First-principles data

AlGaMgSe2TeS in P1, No. 1 (P1 order with 67% unlike pairs) was studied in DFT-r2SCAN, where its mean atomic volume equals 26 A^3/atom.
Within DFT-r2SCAN, Ag2FeV3O10 in Pm is found to have a magnetic moment per atom of 0.3 μ_B/atom.
Experiment gives unstrained SiC (wurtzite, P63mc) a refractive index of 2.648 (at 589.5 nm). Within GW (G0W0 from HSE06), 8H-SiC (+5.4% shear strain between [11-20] and [1-100]) is found to have an absorption edge at α = 10 μm⁻¹ of 5.732 eV, a reflectance at 589 nm of 18.90 %, a n at 589 nm of 2.538, an extinction coefficient k at 589 nm of 0.000, a n at 193 nm of 3.691 and an extinction coefficient k at 193 nm of 0.505.
Within DFT-PBEsol, Zn3STe2 in P1, No. 1 is found to have an electron band mass of 0.09 m_0.
thortveitite-type Sc2Si2O7 was studied in HLE17 (remark: doubtful), where its reciprocal of the direction-averaged inverse hole effective mass equals 3.987 m_0.
Ru3IrZr2 in R-3m, No. 166 was studied in DFT-PBEsol, where its formation enthalpy equals -0.4 eV atom⁻¹.
Within DFT-r2SCAN, an ultrathin sheet of GaB3N2P2 is found to have an average in-plane Young's modulus Y_2D of 192.9 N/m.
Ir2HgGa in Fm-3m was studied in DFT-PBEsol, where its formation enthalpy equals 0.2 eV atom⁻¹.
Within optB88-vdW, Sc4Sb2PSe in P4/mmm, No. 123 (remark: doubtful: it includes the strain energy of another functional's geometry) is found to have a formation enthalpy of -1.3 eV atom⁻¹.
Within PET-OMAD-S (machine-learned potential), In2Ni3Se2 in R-3m, No. 166 (-1% uniaxial strain along [1-100]) is found to have a mean atomic volume of 17 A^3/atom.
ZnCdRb2F6 in Fm-3m, No. 225 was studied in DFT-HSE06, where its formation enthalpy equals -2.6 eV atom⁻¹.
CdP2 in Pna21 (+2% biaxial strain in the (100) plane) was studied in DFT-HSE06, where its electron band mass equals 0.52 m_0.
Within PET-OMat-S (machine-learned potential), Zr3Ni4Ge4 in Immm is found to have a mean atomic volume of 15 A^3/atom.
ZnMnAgAsTe4 in I-4, No. 82 was studied in DFT-PBEsol, where its mean atomic volume equals 31 A^3/atom.
Within DFT (LDA), Sn3S4Te2 in P-3m1, No. 164 is found to have a N(E) within ~0.2 eV of E_F of 0.298 states/eV per atom.
Within DFT (LDA), beta-USi2 in P6/mmm (+3% biaxial strain in the (10-10) plane) (remark: without LO-TO splitting) is found to have a highest optical phonon frequency at Γ of 487 1/cm.